Simulation summary

crystal  space group  system  functional  remark  result
AlVGeN  P-6m2  at 1.5 GPa  GGA-PBEsol  doubtful  density of states within about 0.2 eV of the Fermi level 0.710 states/eV per atom
La2PtO4 (lanthanum platinum oxide)  I4/mmm, no. 139  -  GGA-PBEsol  -  volume 14.8 Å³/atom
ordered AuCl0.5I0.5  Amm2, no. 38  -  LDA  -  lowest optical phonon at the zone centre (negative if imaginary) 14.63 cm⁻¹
BaBi2Te4 (barium bismuth telluride)  -  2D sheet  r²SCAN  -  mean electron effective mass 0.14 m_e
2H-Si0.5Ge0.5  -  -  GFN1-xTB (tight binding)  -  volume 23.2 Å³/atom
Sr2ZrSnO6 (strontium zirconium tin oxide)  P4/m, no. 83  (110) plane strained biaxially by +1%, remaining dimensions unchanged  PET-OMat-S (machine-learned potential)  -  energy relative to the unstrained cell 3.091 meV/atom; mean in-plane stress, positive in tension 3.448 GPa
ordered Nb0.5Ta0.5C  R3m, no. 160  -  rev-vdW-DF2  -  density of states within about 0.2 eV of the Fermi level 0.420 states/eV per atom; mean Fermi velocity 5.438 10⁵ m/s
Bi2FeAlO6 (bismuth iron aluminum oxide)  R3, no. 146  +2.4% strain applied along the [1-100] axis  GGA-PBE  not the ground state  density 7.926 g/cm³; mean distance to the nearest neighbour 1.980 Å; shortest distance from Bi to its first shell of neighbours 2.217 Å; mean transverse strain -0.451 %
Ta4WC5 (tantalum tungsten carbide)  C2/m, no. 12  -  PET-OMAD-S (machine-learned potential)  -  bulk modulus 313 GPa
NbSSe  -  2D sheet, uniaxial strain ε_yy = +1.5%, y in-plane and ⊥ shortest lattice vector  GGA-PBEsol  -  density of states within about 0.2 eV of the Fermi level 0.897 states/eV per atom; energy relative to the unstrained cell 1.736 meV/atom; uniaxial stress, positive in tension 1.309 N/m
ZrPdTe2S2  P2/m, no. 10  using the PtPdTe2S2 cell parameters  r²SCAN  -  density of states within about 0.2 eV of the Fermi level 0.219 states/eV per atom
ordered Na0.8Li0.2F  I4/mmm, no. 139  -  GGA-PBE  without LO-TO splitting  highest zone-center phonon frequency 461 cm-1